First-principles data

## Cd2BaLi2Ge2 [R-3m, #166], n-type carriers
HSE06 with spin–orbit coupling results
highest power factor over relaxation time (600 K): 4.5 ×10¹⁰ W/(m K² s)